- a-SiO₂ surface at a coverage of 4.1 OH/nm², band of the bend of CH bonded to two C (the 6th highest in wavenumber of 6 such; one mode per cell) at the reacting site after the step O-H* + SiPh(OMe)3 → O-SiPh(OMe)2* + MeOH, 1.5 nm² cell: rev-vdW-DF2 (remark: such values missed their lab check in r2SCAN+rVV10; one small patch, and a learned potential made the glass; the product may have lower forms) band position (harmonic approximation) 843 cm^-1
- otherwise H-covered Si(001)-2×1, band of the Si-H stretch of SiH2 bonded to two Si (the lower in wavenumber of 2 such; one mode per cell) at the reacting site before the step Cl* + H* → HCl(g) (with both atoms from the first of two neighbouring top atoms that aren't dimerised (SiH-Cl and SiH-H); each site atom also has an outer H), 2.4 nm² cell: rev-vdW-DF2 band position (harmonic approximation) 2093 cm^-1
- clean (0001) surface of the β polymorph of Si₃N₄, band of the scissor of CH2 bonded to C and N (mixed with the antisymmetric deformation of CH3 bonded to C; the higher in wavenumber of 2 such; one mode per cell) at the reacting site after the step Hf(NEtMe)4 → Hf(NEtMe)3* + NEtMe*, 1.5 nm² cell: rev-vdW-DF2 (remark: such values missed their lab check in r2SCAN+rVV10; the product may have lower forms) band position (harmonic approximation) 1437 cm^-1